Calculated properties

Compound & System & Method & Remark & Initial-state Zn 1s binding-energy shift (relative to its element's mean in the defect-free film) [eV] & Initial-state Zn 1s binding-energy shift (relative to the same atom without the defect) [eV] \\
\hline
amorphous ternary oxide containing indium and zinc in a mole ratio of 1 to 2 & Zn atom (neighbours O at 1.93, 1.97 and 1.99 Å; H at 1.60 Å; nearest metal In at 2.82 Å; 1.6 Å from the defect) at interstitial H (charge -1; as H on metal; nearest metals Zn at 1.6 Å, In at 2.0 Å, Zn at 2.3 Å, Zn at 2.8 Å and In at 3.3 Å) & r²SCAN & not checked against measurements; a learned potential made the glass; usually not the lowest form at this charge; without the cell's charged background, about 0.2 eV higher per unit of positive charge; with the core hole its sign may differ & 0.42 & 0.15 \\